First-principles data

With PBEsol on HSE06 geometries, we obtain for interstitial H (charge -1; 3.1 Å into the amorphous ZrO2 from the interface; nearest its centre are H at 0.0 Å, Zr at 2.0 Å and Zr at 2.1 Å) in a stack of bilayer of a-ZrO2 on top of a-SiO2 (remark: atoms' shifts narrowly missed their lab check; one small model of the interface) a defect-induced initial-state Zr 3d CLS of a single atom at 2.0 Å from the centre of the defect of -0.40 eV, a defect-induced initial-state Zr 3d CLS of a single atom at 2.1 Å from the centre of the defect of -0.15 eV, an average initial-state O 1s BE shift due to the defect for the 2 atoms in the lower-valued of 2 groups 2.3 Å from its center of -0.33 eV, an initial-state ΔBE(O 1s) due to the defect (single atom, higher ΔBE of 2 site types 2.3 Å from defect center) of -0.25 eV, a defect-induced initial-state O 1s CLS of a single atom at 2.4 Å from the centre of the defect of -0.15 eV and a defect-induced initial-state Zr 3d CLS of a single atom at 2.5 Å from the centre of the defect of 0.00 eV.